## dissociative electron capture by gaseous ZrCl4 to give ZrCl3 + Cl⁻
r²SCAN-D4//ωB97X-D3(BJ) results
remark: not checked against measurements
thermochemical threshold energy at 0 K: 1.37 eV